{"formula": "β-Si3N4(0001) with 6.0 OH and 6.0 NH per nm²", "case": "F atom (in HF, which has no bond to the surface; bonded to H; donating an H bond to O) of reacted F2 (split into HF (with H from the slab, with no bond to the surface) and F (on N)), coverage 0.67 per nm²", "xc": "r2SCAN ΔSCF on r2SCAN+rVV10 geometries", "remark": "its lab check passed, but had no case like this; the surface is metastable, as it has a lower form; other products may be lower", "F 1s core-level binding energy (CLBE, from the surface's pre-adsorption vacuum level, aligned to one measured peak) [eV]": 691.69}
{"formula": "Cu", "sg": "Fm-3m", "case": "jump of one solute Pt atom into a neighboring Cu vacancy, 2.53 Å jump with fractional vector 0, 0.5, 0.5", "xc": "r²SCAN", "remark": "not checked against measurements", "activation barrier for the jump [eV]": 1.14}